Calculated properties

orthorhombic Al₃As₂P (Imm2, #44)
functional: DFT-LDA
ε(0): 11

monoclinic ordered Ge₀.₂₅Si₀.₇₅O₂ (C2/m, #12), +1% biaxial strain in the (100) plane
functional: DFT (PBEsol)
ε(0): 12